Computed values

## Ca2MgGa3 (R-3m)
BLYP results
E_form: -0.39 eV/atom

## Sc3SeTe2 (Immm)
AM05 results
E_form: -1.29 eV/atom

## SrCaRh4Sn4 (Cmmm)
PET-MAD-S 1.6 (machine-learned potential) results
E_form: -0.64 eV/atom

## Sr3PbS4 (P4/mmm)
DFT (PBEsol) results
E_form: -1.80 eV/atom

## Pt3Ni2Au (P4/mmm)
DFT (r2SCAN) results
remark: doubtful
E_form: -0.07 eV/atom

## La2Ni2GeP (P-6m2)
DFT (r2SCAN) results
E_form: -1.01 eV/atom

## Zr4CB3 (P2/m)
DFT (PBEsol) results
E_form: -0.52 eV/atom

## BaPbGe2O6 (Fm-3m)
hybrid DFT (HSE06) results
E_form: -1.72 eV/atom

## TaRuGe (P-6m2)
DFT (PBEsol) results
E_form: -0.39 eV/atom

## SrPd2As2 (I4/mmm)
SCAN results
remark: doubtful: it includes the strain energy of another functional's geometry
E_form: -0.86 eV/atom

## In2B3P4As (R3m)
hybrid DFT (HSE06) results
E_form: 0.07 eV/atom

## MoTaC2 (P6_3/mmc)
RPA@r2SCAN results
E_form: -0.22 eV/atom